DFT results

Within r²SCAN, the neutral fluorine vacancy (V_F) (site 3 of 3) in Sc2CsF7 (No. 65) (30-atom cell) is found to have a mean outward shift of the defect site's first shell of neighbours of -0.166 Å and a largest shift of a host atom of 1.069 Å. The neutral hafnium vacancy (V_Hf) in IrMnHf2 (No. 225) (32-atom cell) was studied in r²SCAN, where its mean outward shift of the defect site's first shell of neighbours equals 0.055 Å and its largest shift of a host atom equals 0.104 Å. A neutral In-on-La antisite in La6In2C (Fm-3m) (36-atom cell) was studied in r²SCAN (remark: doubtful: the result may have an error that comes from the set-up or the analysis), where its mean outward shift of the defect site's first shell of neighbours equals -0.101 Å. A neutral scandium-on-tin antisite (Sc_Sn) (site 2 of 2) in Sn2AgScSe4 (No. 10) (32-atom cell) was studied in r²SCAN, where its mean outward shift of the defect site's first shell of neighbours equals -0.202 Å and its largest shift of a host atom equals 0.221 Å. A neutral titanium-on-hafnium antisite (Ti_Hf) in Al2TiHf (No. 123) (32-atom cell) was studied in r²SCAN, where its mean outward shift of the defect site's first shell of neighbours equals -0.033 Å and its largest shift of a host atom equals 0.037 Å. Within r²SCAN, the neutral boron vacancy (V_B) in HZn2BO4 (No. 4) (32-atom cell) is found to have a mean outward shift of the defect site's first shell of neighbours of -0.159 Å and a largest shift of a host atom of 0.683 Å. Within r²SCAN, the neutral nitrogen vacancy (V_N) in PtCaN (No. 131) (24-atom cell) is found to have a mean outward shift of the defect site's first shell of neighbours of -0.364 Å and a largest shift of a host atom of 0.364 Å. A neutral copper-on-zirconium antisite (Cu_Zr) (next to 3 C) in CuZr4C2 (No. 63) (28-atom cell) was studied in r²SCAN, where its mean outward shift of the defect site's first shell of neighbours equals 0.043 Å and its largest shift of a host atom equals 0.226 Å. A neutral Ge-on-Sb antisite in Sc2GeSb2Te7 (P-3m1) (36-atom cell) was studied in r2SCAN+rVV10, where its mean outward shift of the defect site's first shell of neighbours equals -0.076 Å and its largest shift of a host atom equals 0.110 Å. Within r²SCAN, the neutral carbon vacancy (V_C) (site 1 of 2) in AlZr4C3 (No. 194) (48-atom cell) is found to have a mean outward shift of the defect site's first shell of neighbours of 0.102 Å and a largest shift of a host atom of 0.103 Å. The neutral cadmium vacancy (V_Cd) (site 3 of 3) in Cd3LiCsO4 (No. 8) (27-atom cell) was studied in r²SCAN, where its mean outward shift of the defect site's first shell of neighbours equals 0.244 Å and its largest shift of a host atom equals 0.363 Å. A neutral palladium-on-germanium antisite (Pd_Ge) in MnPdLaGe2 (No. 119) (25-atom cell) was studied in PBEsol, where its mean outward shift of the defect site's first shell of neighbours equals 0.007 Å and its largest shift of a host atom equals 0.170 Å. The neutral germanium vacancy (V_Ge) (site 4 of 9) in Sn3Ge9Si2 (No. 1) (28-atom cell) was studied in r²SCAN, where its mean outward shift of the defect site's first shell of neighbours equals -0.356 Å and its largest shift of a host atom equals 0.437 Å. Within r²SCAN, the neutral indium vacancy (V_In) (site 1 of 3) in GaIn5N6 (No. 146) (24-atom cell) is found to have a mean outward shift of the defect site's first shell of neighbours of 0.258 Å and a largest shift of a host atom of 0.347 Å. Within r²SCAN, the neutral copper vacancy (V_Cu) (5-fold site) in Ga4Cu3La (No. 123) (32-atom cell) is found to have a mean outward shift of the defect site's first shell of neighbours of 0.016 Å and a largest shift of a host atom of 0.266 Å. Within r²SCAN, the neutral titanium vacancy (V_Ti) (site 1 of 2) in Pd12Ti3Zr (No. 123) (32-atom cell) is found to have a mean outward shift of the defect site's first shell of neighbours of 0.000 Å and a largest shift of a host atom of 0.190 Å. Within r²SCAN, a neutral Ga-on-Cu antisite in Cu2Ga2SeTe3 (C2) (32-atom cell) is found to have a mean outward shift of the defect site's first shell of neighbours of 0.152 Å and a largest shift of a host atom of 0.221 Å. Within r²SCAN, the neutral arsenic vacancy (V_As) (site 1 of 2) in Al2GaN2As (No. 156) (48-atom cell) is found to have a mean outward shift of the defect site's first shell of neighbours of -0.311 Å and a largest shift of a host atom of 0.446 Å. Within r2SCAN+D3(BJ), a neutral Te vacancy (site 3 of 5) in Hf3Sn2Se5Te5 (P1) (30-atom cell) is found to have a mean outward shift of the defect site's first shell of neighbours of 0.387 Å and a largest shift of a host atom of 0.418 Å. The neutral palladium vacancy (V_Pd) (next to 4 Mg, 6 Pd and 2 Y) in Pd5YMg2 (No. 139) (32-atom cell) was studied in r²SCAN, where its mean outward shift of the defect site's first shell of neighbours equals -0.013 Å and its largest shift of a host atom equals 0.117 Å. A neutral O vacancy (site 2 of 3) in Cr3Mn3O8 (C2/m) (28-atom cell) was studied in r²SCAN (remark: not the ground state), where its mean outward shift of the defect site's first shell of neighbours equals -0.061 Å and its largest shift of a host atom equals 0.179 Å. Within r²SCAN, the neutral platinum vacancy (V_Pt) (site 1 of 4) in Zn2CuPt9 (No. 123) (48-atom cell) is found to have a mean outward shift of the defect site's first shell of neighbours of -0.050 Å and a largest shift of a host atom of 0.063 Å. A neutral Pd vacancy (8-fold site) in LaPd2Al4Si (P4/nmm) (32-atom cell) was studied in r²SCAN, where its mean outward shift of the defect site's first shell of neighbours equals -0.059 Å and its largest shift of a host atom equals 0.060 Å. The neutral chromium vacancy (V_Cr) in AlCr (No. 227) (32-atom cell) was studied in r²SCAN, where its mean outward shift of the defect site's first shell of neighbours equals -0.060 Å and its largest shift of a host atom equals 0.146 Å.